Calculated properties

HISS gives Br substituting for Cl in a sheet of TaGaOCl4 (1 of 16 replaced) an ionization energy of 8.01 eV.

HSE06 gives CdSn<sub>3</sub>Se<sub>4</sub> (110) (space group No. 123) (11.8 Å film) an ionization energy of 4.43 eV.

r²SCAN+rVV10 predicts that AlNbO<sub>4</sub> (010) (space group No. 15) (10.1 Å film) has an ionization energy of 7.27 eV.

HSE06 predicts that MgCdTe<sub>2</sub> (110) (space group No. 26) (15.8 Å film) has an ionization energy of 6.07 eV.

MS-PBEl gives the (11-20) surface of CsScCdCl6 (space group P312) (6.7 Å film) an ionization energy of 7.58 eV.

HSE06 predicts that the (11-20) surface of Zn4SSe3 (space group P3m1) (9.8 Å film) has an ionization energy of 6.46 eV.

rev-vdW-DF2 gives a sheet of NbS3-I (space group P-1) (1 layer) an ionization energy of 5.09 eV.

rVV10 predicts that a freestanding sheet of Hf<sub>3</sub>TiS<sub>5</sub>Se<sub>3</sub> (space group No. 8) (1 layer) has an ionization energy of 5.95 eV.

HISS gives a slab cut parallel to the (11-20) plane of SrBiO<sub>3</sub> (about 12 Å thick (on the ordered crystal's own axes), with S for the outermost O) an ionization energy of 7.09 eV.

PBEsol gives a slab cut parallel to the (110) plane of Bi<sub>3</sub>SbS<sub>6</sub> (about 8 Å thick (on the ordered crystal's own axes), with Te for the outermost S) an ionization energy of 5.00 eV.

BEEF-vdW predicts that Ga<sub>3</sub>PAs<sub>2</sub> (110) (space group No. 36) (11.6 Å film) has an ionization energy of 5.35 eV.

r2SCAN predicts that a freestanding sheet of ZrSnSSe<sub>3</sub> (space group No. 6) (2 layers) (remark: doubtful) has an ionization energy of 6.29 eV.

r2SCAN gives HfS<sub>2</sub> (001) (space group No. 227) (10.2 Å film) an ionization energy of 6.11 eV.

r2SCAN predicts that Fr<sub>2</sub>Ni<sub>3</sub>S<sub>4</sub> (110) (space group No. 69) (10.1 Å film) has an ionization energy of 3.53 eV.

PBEsol predicts that rock-salt SrPo (001) (10.1 Å film) has an ionization energy of 4.35 eV.

r²SCAN+rVV10 predicts that Pb<sub>3</sub>Sn<sub>2</sub>Se<sub>5</sub> (010) (space group No. 71) (9.1 Å film) has an ionization energy of 4.38 eV.

r2SCAN gives the (010) surface of Ga2Al3AsSb4 (space group Cm) (8.6 Å film) an ionization energy of 5.07 eV.

HSE06 gives the (0001) surface of Tb2O3 (space group P-3m1) (5.8 Å film) an ionization energy of 6.49 eV.

r²SCAN+rVV10 predicts that the neutral Va<sub>Se</sub> defect in a sheet of PdSeO<sub>3</sub> (40-atom cell) (remark: doubtful) has an ionization energy of 5.34 eV.

HSE06 predicts that the (010) surface of Ga3Al3Sb2PAs3 (space group Cm) (18.4 Å film) has an ionization energy of 5.32 eV.

r²SCAN+SOC gives a freestanding sheet of In<sub>2</sub>S<sub>2</sub>Se an ionization energy of 6.79 eV.

r2SCAN gives tetragonal YNbO<sub>4</sub> (101) (9.3 Å film) an ionization energy of 5.71 eV.

PBEsol predicts that CsMoO<sub>3</sub> (001) (space group No. 11) (14.2 Å film) has an ionization energy of 2.87 eV.

PBEsol predicts that the (110) surface of InGa2As3 (space group C2221) (11.0 Å film) has an ionization energy of 4.71 eV.

PBEsol gives LiAuS<sub>2</sub> (100) (space group No. 12) (13.4 Å film) an ionization energy of 5.72 eV.

PBEsol gives a slab cut parallel to the (100) plane of BiAlO<sub>3</sub> (about 8 Å thick (on the ordered crystal's own axes), with Y for the outermost Bi) an ionization energy of 5.97 eV.

HSE03 predicts that a sheet of Hf4ZrSe8Te2 (space group Cm) (2 layers) (remark: doubtful: this k-mesh is coarse for a metal) has an ionization energy of 5.25 eV.

r2SCAN gives the (010) surface of Ca6S5 (space group C2/m) (17.9 Å film) an ionization energy of 2.93 eV.

r2SCAN gives Tl<sub>2</sub>TiCl<sub>2</sub>Br<sub>4</sub> (110) (space group No. 12) (11.5 Å film) an ionization energy of 6.94 eV.

HISS predicts that Hg<sub>3</sub>Zn<sub>2</sub>Te<sub>5</sub> (11-20) (space group No. 160) (4.5 Å film) has an ionization energy of 5.86 eV.

HISS gives a sheet of NiS2 (space group P21/c) (2 layers) an ionization energy of 6.46 eV.

HSE06 gives NbCuTe<sub>2</sub> (010) (space group No. 11) (5.7 Å film) an ionization energy of 4.94 eV.